Computed values

| formula | case | functional | remark | avg. ⁷¹Ga QCC magnitude (C_Q, all sites) [MHz] | ⁷¹Ga QCC C_Q (mean magnitude over the 22 atoms with oxygen coordination number 4) [MHz] |
|---|---|---|---|---|---|
| amorphous InGaZnO4 of low density (5.53 g/cm³) | 24 Ga atoms, defect-free, quenched sample 4 | HSE06 on r2SCAN geometries | such values missed their lab check; a learned potential made the glass | 15.1 | 15.8 |